r2SCAN run on La₂CoNiO₅ (lanthanum cobalt nickel oxide) (P1̄, no. 2) finished: formation energy = -2.53 eV/atom
r2SCAN run on TlSe-type InGaTe₂ (I4/mcm, no. 140), Na incorporated on the In sublattice (Na_In), 1 in 8 (remark: doubtful: the cell's symmetry or starting geometry may have kept it from a lower structure) finished: mean distance from the doped site to its 10 nearest neighbours = 3.533 Å, change in volume per atom = -0.896 %
PBEsol run on ScIn3S6 (R3), Ti substituting for In (site 1 of 3), 1 in 12 (remark: doubtful: the moment doesn't fit the electron count, so bands are partly filled on this k-mesh) finished: net spin moment of the cell = 0.750 μB, largest spin moment on one atom = 0.433 μB
PBEsol run on alpha-Ga₂O₃(112̄0) surface, 10.0 Å film finished: surface energy = 1.55 J/m2